Calculated properties

Task: estimate the r²SCAN result for Ta2W2Ag (I4/mmm).
Answer: density 16.30 g/cc, average nearest-neighbor distance 2.788 Å, a 3.222 Å, length of lattice vector c 16.43 Å and mean distance between the silver site and the 8 closest atoms 2.857 Å

Task: estimate the PBEsol result for Y4PSb3 (Cmmm).
Answer: density 5.806 g/cc, average nearest-neighbor distance 2.943 Å, a 8.506 Å, lattice parameter b 11.98 Å, length of lattice vector c 4.219 Å and mean distance between the yttrium site and the 6 closest atoms 2.997 Å

Q: What does r²SCAN+D3(BJ) give for SnPtS3Te (No. 8)?
A: The density is 6.510 g/cc, the average nearest-neighbor distance is 2.550 Å and the avg. distance from Te to its 3 NNs is 2.604 Å.

Q: What does r²SCAN give for NiPtAs4 (No. 14)?
A: The density is 8.998 g/cc, the average nearest-neighbor distance is 2.413 Å, the a is 5.884 Å, the lattice parameter b is 5.890 Å, the length of lattice vector c is 5.894 Å and the β angle of the conventional unit cell is 90.06 °.

Task: estimate the r²SCAN+D3(BJ) result for BiPTe (No. 12) (at 1 GPa).
Answer: density 7.533 g/cc, average nearest-neighbor distance 2.739 Å and d_avg (P site to first-shell neighbours) 2.135 Å

Q: What does r²SCAN give for TiIrHgAl (F-43m)?
A: The density is 12.11 g/cc, the average nearest-neighbor distance is 2.751 Å, the a is 6.353 Å and the mean distance between the mercury site and the 8 closest atoms is 2.751 Å.

Task: estimate the r²SCAN result for sphalerite (zinc(II) sulfide) (-3% uniaxial strain along [001]).
Answer: density 4.171 g/cc, average nearest-neighbor distance 2.328 Å, shortest center-to-vertex distance in the Zn coordination polyhedron 2.328 Å, maximum first-shell bond length around zinc 2.328 Å and avg. transverse strain ε_T 1.161 %
As measured, unstrained ZnS (β, F-43m) has a density of 4.09 g/cm³ (300 K).

Task: estimate the r²SCAN result for HfZr3C4 (No. 65).
Answer: density 8.033 g/cc, average nearest-neighbor distance 2.341 Å, a 6.638 Å, lattice parameter b 9.387 Å, length of lattice vector c 3.319 Å and mean distance between the zirconium site and the 6 closest atoms 2.351 Å